crystal & system & functional & WBI(Sn–N_amine) & lowest Sn–OH Wiberg bond index & maximum Sn–OH Wiberg bond index & Wiberg bond index between tin and the aqua ligand \\
\hline
[Sn(NH$_2$OH)(OH)$_4$(H$_2$O)] in aqueous solution & distorted octahedral, singlet, ligand bound by 1 amine N, protonated at O on N; ligand, in any protonation state: hydroxylamine & ωB97M-V/SMD//B3LYP-D4 with no outer waters & 0.34 & 0.55 & 0.60 & 0.24 \\